DFT results

- Co substituting for Cu at the (101)[010] symmetric tilt grain boundary in θ-CuAl2, 1.08 solute atoms per nm²: GGA-PBEsol (remark: not checked against measurements; a lower structure of the clean boundary exists) segregation energy relative to the equivalent site in bulk CuAl$_2$ (negative if bound), most stable site -0.19 eV